NiSi (space group Pnma), randomly placed Sn atoms on Si sites, 6.2 per 100 lattice sites, or 12% of the Si sites by PBEsol => root-mean-square displacement of the atoms from their lattice sites 0.13 Å, largest principal strain against the perfect crystal at equal volume (in any cell, uncertain by up to 2 points) 1.1 %
Cu (space group Fm3̄m), random substitution of copper by magnesium, 12.0 per 100 lattice sites by PBEsol => root-mean-square displacement of the atoms from their lattice sites 0.10 Å, largest principal strain against the perfect crystal at equal volume (in any cell, uncertain by up to 2 points) 0.4 %
Rh (space group Fm-3m), randomly placed Ag atoms on Rh sites, 5.8 per 100 lattice sites by PBEsol => root-mean-square displacement of the atoms from their lattice sites 0.04 Å, largest principal strain against the perfect crystal at equal volume (in any cell, uncertain by up to 2 points) 0.1 %
Ir (space group Fm3̄m), random substitution of iridium by titanium, 2.9 per 100 lattice sites by PBEsol => root-mean-square displacement of the atoms from their lattice sites 0.02 Å, largest principal strain against the perfect crystal at equal volume (in any cell, uncertain by up to 2 points) 0.1 %
W (space group Im3̄m), random substitution of tungsten by vanadium, 25.0 per 100 lattice sites by PBEsol => root-mean-square displacement of the atoms from their lattice sites 0.03 Å, largest principal strain against the perfect crystal at equal volume (in any cell, uncertain by up to 2 points) 0.2 %